DFT results

alpha-quartz silicon dioxide, zirconium on the silicon site complexed with nitrogen on the oxygen site, charge +2, spin 1/2, about C1 symmetry, nucleus: N with 1 O at 1.32 Å, 1 Si at 1.79 Å and 1 Zr at 2.17 Å, part of the defect and with the most spin | HSE06 | net p spin on the atom (in its PAW sphere) 0.398 electrons
monoclinic hafnium dioxide in #14, interstitial tungsten, spin-polarized, total moment 0 μB at charge state +4 and 1 μB at charge state +3 | HISS (remark: the spin is unsure; a lower electronic state was found; an unsure charge correction; such values missed their lab check) | emission width at 0 K (electron capture at charge +4) 0.52 eV